Compound & Space group & System & Theory & Remark & Result \\
\hline
tetragonal Fe$_4$YGe$_2$ & P4$_2$/mnm & (1 0 0) facet, 7.1 Å film & r2SCAN meta-GGA & - & net magnetic moment μ 1.2 μB per atom \\
rhombohedral AgTi$_3$Te$_6$ & R-3 & (11-20) facet, 9.8 Å film & DFT (PBEsol) & - & WF 5.0 eV \\
MnAl12 & Im-3 & - & PBEsol+DMFT & - & max. long-lived d moment (PM state) 0.198 Bohr magnetons; maximum instantaneous local moment of a d shell 1.952 Bohr magnetons \\
CoPTe & P21/c & (010) surface, 8.7 Å film & r²SCAN+rVV10 & - & WF 4.9 eV \\
monoclinic SnPt$_2$SrAs & P2$_1$/m & (1 0 0) facet, 9.1 Å film & rMS-RPBEl & doubtful: it includes the strain energy of another functional's geometry & surface energy 0.7 J/m2 \\
orthorhombic B$_4$PAsSb$_2$ & Pmm2 & $\mathrm{Te_{As}}$, 1 in 8 & r2SCAN meta-GGA & doubtful & substitutional energy 1.9 eV \\
Re2SSe3 & P-1 & sheet, 3 layers & HISS & - & computed band-gap energy 2.0 eV \\
tetragonal Ti$_3$Se & I-4 & (1 0 0) facet, 10.1 Å film & DFT-LDA & - & electronic DOS in a window of about ±0.2 eV centered on the Fermi energy 1.185 states/eV per atom \\
A15 AuV$_3$ & - & $\mathrm{Hf_{V}}$, 1 in 24 & DFT-LDA & - & electronic DOS in a window of about ±0.4 eV centered on the Fermi energy 1.368 states/eV per atom; total magnetic moment per cell 0.014 Bohr magnetons; largest on-site spin moment 0.006 Bohr magnetons \\
tetragonal AlZn$_2$Ti$_5$ & I4/mmm & - & HSE06 hybrid DFT & - & computed band-gap energy 0.0 eV \\
cubic Al$_{12}$Re & Im-3 & (0 0 1) facet, 11.2 Å film & PET-OMAD-S (machine-learned potential) & - & surface energy 1.2 J/m2 \\
Lu2ZnO4 & C2/m & neutral Lu interstitial, 28-atom cell, from the pure elements & DFT (PBEsol) & - & formation enthalpy -0.9 eV \\